Computed values

PuLi$_3$Se$_3$ (R$\bar{3}$)
functional: r2SCAN
calculated minimum vertical gap between the valence and conduction bands: 0.96 eV
bandgap calculated with spin–orbit coupling (SOC): 0.82 eV

Y2Hf3Si4 (P21/c)
functional: r2SCAN
4d orbital population per Y atom (occupied states): 2.2
mean energy of the filled yttrium 4d states measured from the Fermi level: -2.22 eV
5d orbital population per Hf atom (occupied states): 3.2
mean energy of the filled hafnium 5d states measured from the Fermi level: -2.05 eV
3p orbital population per Si atom (occupied states): 3.0
mean energy of the filled silicon 3p states measured from the Fermi level: -2.83 eV

KGdO2 (P63/mmc)
functional: r2SCAN
first-neighbor distance r(Gd–O): 2.34 Å
first-neighbor distance r(K–O): 2.81 Å

CrScS$_3$ (R$\bar{3}$)
functional: r2SCAN
ΔH$_f$: -1.56 eV per atom

TaCrBa$_2$O$_6$ (Fm$\bar{3}$m)
functional: r2SCAN+U shifted to the HSE06 gap
refractive index extrapolated to infinite wavelength: 2.14
electronic contribution to the dielectric constant: 4.59
index of refraction n for 589 nm light: 2.19
Abbe number V$_d$: 31
E$_{onset}$ (direct absorption, α = 1/μm): 4.69 eV
calculated E$_{onset}$ − E$_g$: 0.69 eV

Ru$_2$VHf$_3$ (P4/mmm)
functional: r2SCAN
magnitude of C$_Q$(Ru): 34.7 MHz
Ru NQR frequency ν$_{NQR}$ (highest line): 10.4 MHz

LaIr2Zn4 (P42/mnm)
functional: r2SCAN
⟨ε$_2$^inter⟩ (800–2500 nm): 35

Al$_2$InAg$_3$Se$_6$ (I$\bar{4}$)
functional: r2SCAN+rVV10 shifted to the HSE06 gap
refractive index extrapolated to infinite wavelength: 2.52
electronic contribution to the dielectric constant: 6.37
index of refraction n for 589 nm light: 2.83
birefringence Δn at long wavelengths: 0.037
589 nm birefringence: 0.088
E$_{onset}$ (direct absorption, α = 1/μm): 1.96 eV

Zr$_3$Mg$_5$ (Cmmm)
functional: r2SCAN
4d orbital population per Zr atom (occupied states): 3.6
mean energy of the filled zirconium 4d states measured from the Fermi level: -1.22 eV

InCuS$_2$ (Pna2$_1$)
functional: r2SCAN
average Bader volume per Cu atom: 14.2 Å3
average Bader volume per In atom: 18.8 Å3
average Bader volume per S atom: 25.9 Å3

C$_{11}$H$_{10}$O$_3$ (P2$_1$)
functional: r2SCAN+rVV10
m*$_{DOS}$ (electrons): 5.7 mₑ
300 K effective density of conduction-band states N$_C$: 3.4e+20 cm⁻³
gap to the next-higher conduction band: 0.21 eV
effective mass of a hole (m*$_h$): 1.9 mₑ
density of states effective mass of holes: 2.1 mₑ
300 K effective density of valence-band states N$_V$: 7.6e+19 cm⁻³

C$_{16}$H$_{16}$O$_7$ (Fdd2)
functional: r2SCAN+rVV10
calculated E$_g$: 4.77 eV

Ba2RhAu (Amm2)
functional: r2SCAN
free-carrier plasma energy without interband screening: 1.75 eV
smallest eigenvalue of the unscreened plasma frequency tensor: 1.39 eV
first (lowest) plasmon energy: 7.76 eV
solar absorptance of an opaque sample: 49 %
luminous transmittance of a 10 nm thick film: 30 %
bandwidth of hyperbolic dispersion: 0.00 eV

PuSc$_3$Li$_4$Se$_8$ (R$\bar{3}$m)
functional: r2SCAN
magnetic polarization J: 0.17 T

RhInI$_6$ (C2)
functional: r2SCAN+rVV10 shifted to the HSE06 gap
refractive index extrapolated to infinite wavelength: 2.52
electronic contribution to the dielectric constant: 6.37
index of refraction n for 589 nm light: 2.91
birefringence Δn at long wavelengths: 0.088
589 nm birefringence: 0.133
E$_{onset}$ (direct absorption, α = 1/μm): 2.40 eV

GdB$_2$C$_2$ (P4/mbm)
functional: r2SCAN
average Bader charge of Gd: 1.74 e
average Bader charge of B: 1.73 e
average Bader charge of C: -2.60 e